compound	symmetry	system	theory	remark	result	lab value
Sb	Pm-3m	started as Pm-3m	PBEsol+D3(BJ)	doubtful	DOS within ~0.4 eV of E$_{F}$ 0.466 states/eV per atom	-
magnesium zinc oxide MgZn$_{3}$O$_{4}$	#160	-2% uniaxial strain along [1-100]	rigid-ion Morse (force field)	-	strain energy 1.313 meV per atom; uniaxial stress σ (positive in tension) -1.678 GPa	-
PrYAl4	F-43m	+2% biaxial strain in the (001) plane, other dimensions held	DFT-PBE	doubtful	strain energy 8.907 meV per atom	-
niobium aluminum carbide Nb$_{5}$Al$_{2}$C$_{3}$	#166	+2.25% biaxial strain in the (0001) plane	DFT-PBEsol	-	out-of-plane strain normal to (0001) -1.809 %	-
scandium yttrium aluminum nitride Sc$_{3}$Y$_{2}$AlN$_{6}$	#8	-	DFT-PBEsol	doubtful: the gap is so narrow that the bands may be crossed or inverted	theoretical lowest direct bandgap 0.872 eV	-
TiSiO4	F-43m	-	PET-OMat-S (machine-learned potential)	-	volume per atom 21.0 Å^3/atom	-
barium zirconium titanium oxide Ba$_{3}$ZrTi$_{2}$O$_{9}$	#35	+0.8% biaxial strain in the (100) plane	DFT-PBEsol	-	volume per atom 13.7 Å^3/atom	-
tantalum niobium nitride TaNbN$_{2}$	#164	+1.2% biaxial strain in the (0001) plane	DFT-PBE	-	unit-cell parameter a 3.011 angstrom; c-axis lattice parameter 11.14 angstrom; volumetric mass density 11.47 g/cm³; average nearest-neighbor distance 2.222 angstrom; min. Nb–1NN distance 2.222 angstrom; largest Nb–ligand distance in the first coordination shell 2.235 angstrom	-
Ge3Si5	Cm	+2% uniaxial strain along [100]	DFT-PBE	-	electron effective mass m* 0.28 m_0	-
B$_{4}$P$_{2}$AsSb	#8	-	DFT-PBEsol	-	volumetric mass density 4.636 g/cm³; average nearest-neighbor distance 1.998 angstrom; unit-cell parameter a 11.18 angstrom; unit cell dimension b 3.364 angstrom; c-axis lattice parameter 5.839 angstrom; conventional-cell β 99.96 degrees	-
AsF4I	P4/nmm	-	PBE+D3(BJ)	-	volumetric mass density 3.636 g/cm³; average nearest-neighbor distance 1.986 angstrom; unit-cell parameter a 7.286 angstrom; c-axis lattice parameter 4.781 angstrom; mean distance between the arsenic site and the 4 closest atoms 1.789 angstrom	-
CdTeMoO$_{6}$	#113	-4.5% biaxial strain in the (001) plane, other dimensions held	HSE06@PBE	-	theoretical lowest direct bandgap 4.372 eV	unstrained CdTeMoO6 (tetragonal, P-421m): band gap 3.59 eV